Calculated properties

r2SCAN run on Li2SnTeO6 (P-31c) finished: crystallographic density Dx = 4.92 g/cm³, signed distance to the hull of all other phases (positive above) = 62 meV/atom, cohesive energy Ec = 4.26 eV atom⁻¹
r2SCAN+rVV10 run on silver indium gallium selenide AgIn4GaSe8 (P-42m) finished: crystallographic density Dx = 5.42 g/cm³, signed distance to the hull of all other phases (positive above) = 10 meV/atom, cohesive energy Ec = 3.35 eV atom⁻¹
r2SCAN run on intermetallic SrCu2Al3 (P6/mmm) finished: crystallographic density Dx = 4.57 g/cm³, signed distance to the hull of all other phases (positive above) = 20 meV/atom, cohesive energy Ec = 3.71 eV atom⁻¹, electronic density of states at the Fermi level N(EF) = 0.26 per eV per atom
r2SCAN run on Au2CdZn (P4/mmm), neutral Zn vacancy finished: change in net spin moment caused by a single vacancy = 0.00 Bohr magnetons